First-principles data

formula; symmetry; theory; density of states within about 0.2 eV of the Fermi energy [states/eV per atom]
TaTiSi₂; Pmn2₁; LDA; 0.518